First-principles data

r2SCAN meta-GGA run on alpha-quartz SiO2 [P3221], Mg on Si's site next to N on O's site, in its lowest form at each charge (remark: the supercell may bias an open shell's anisotropy; not checked against measurements) finished: slope of defect formation energy vs. (001) biaxial tensile strain, charge state +2, Fermi level at VBM = -47 meV/%, rate of change of the formation energy with uniaxial-stress tensile strain along [100], q = +2, Fermi energy at the valence band edge, lowest value over orientations = -43 meV/%, upper limit over orientations of the formation energy vs. tensile strain slope, uniaxial stress along [100], charge +2, Fermi energy at the valence band edge = 1 meV/%
binary-encounter-Bethe (BEB) theory on G0W0 levels//ωB97X-D3(BJ) run on gaseous Ti(SiMe3)(OMe)3, name: trimethoxo(trimethylsilyl)titanium (remark: not checked against measurements) finished: total electron-impact ionization cross section at 50 eV = 30.9 Å², total electron-impact ionization cross section at 70 eV = 32.8 Å², total electron-impact ionization cross section at 100 eV = 32.0 Å², total electron-impact ionization cross section at 200 eV = 25.5 Å², total electron-impact ionization cross section at 500 eV = 15.1 Å², total electron-impact ionization cross section at 1000 eV = 9.15 Å²
r2SCAN meta-GGA run on Zn at the coincidence interface of W(001) with TiN(001), one solute atom per 0.80 nm², matched at 8:9 surface cells, rotated by 45°, TiN strained by -0.2% and -0.2% (remark: this method missed its lab check; an idealized interface, with no sites tried inside the TiN) finished: free-surface minus interface segregation energy per solute atom (Rice-Wang, negative = embrittling), with the solute on the TiN fracture surface = 2.01 eV, areal change in work of separation caused by the solute (negative if embrittling), solute on the TiN fracture surface = 0.40 J/m2
HSE06 hybrid DFT run on o-hafnia [No. 29], F–La complex (F_{O}–La_{Hf}), charge +1, spin 1/2, on the O site with 3 Hf at a mean 2.10 Å, about C1 symmetry, nucleus: Hf with 7 O at 2.02 to 2.26 Å, 2.1 Å from the atom with the most spin (remark: a lower, rearranged state exists; the electron may be partly the host's own) finished: net unpaired spin inside the atomic Voronoi polyhedron = -0.012 electrons, PAW-sphere s spin population of the atom = -0.001 electrons, d-orbital spin population in the atom's PAW sphere = -0.012 electrons
r2SCAN meta-GGA run on O-deficient, Tm-doped monoclinic HfO2 (P21/c), 6.25% of cation sites holding Tm and 1.56% of O sites empty for charge neutrality, stress-free, one quasi-random Hf30Tm2O63 cell (remark: not checked against measurements) finished: mean high-frequency relative permittivity = 4.49
r2SCAN meta-GGA run on Si [Fd-3m], interstitial Mo at the Frank partial of vacancy type, Burgers vector 1/3⟨111⟩, line along ⟨110⟩, fault plane (111), core structure: 5/7 ring, with every atom fourfold, one defect per 15.4 Å of line finished: Mo nearest-neighbour distance at the dislocation core (q = 0) = 2.39 Å, Loewdin partial charge of the molybdenum atom at the dislocation core, for overall defect charge 0 = 0.16 e, lowest-energy site to core center distance (q = 0) = 1.6 Å, ΔV/V (Voronoi) of its most favorable site in the clean core (q = 0) = 2.8 %
r²SCAN+rVV10 on rescaled rev-vdW-DF2 geometries run on substitutional S at a top-layer Si site of the Si-terminated ZrSi2(021) surface, axes c < a < b (remark: the same calculation in rev-vdW-DF2 missed its lab check on pure metals) finished: substitution energy of S for Si (S referenced to gas-phase H2S minus H2, Si to solid Si) = -1.80 eV, E_seg (vs. equivalent site 5.6 Å deep, negative when this site is preferred) = -1.90 eV
harmonic transition-state theory on rev-vdW-DF2 run on reaction MoO2(acac)2* → MoO2(acac)* + acac* on Mo(110) precovered with 4.6 NH per nm², 1.75 nm² cell, acac: acetylacetonate (remark: this method missed its lab check on clean surfaces' barriers; only an estimate, as no saddle converged; may be too fast, as any rise to the separated fragments isn't counted) finished: 200 °C forward rate constant, log10(k/s⁻¹) = -3.6, 300 °C forward rate constant, log10(k/s⁻¹) = -0.5, 400 °C forward rate constant, log10(k/s⁻¹) = 1.7, log10 of the unblocked reaction probability per gas-surface encounter at 300 °C (no blocking by the layer) = 0.0